{"formula": "Li2B4O7", "sg": "I41cd", "xc": "vdW-DF2", "K0 [GPa]": 42}
{"formula": "CaFe2O4-type strontium indate", "xc": "vdW-DF-cx", "formation energy [eV/atom]": -2.11}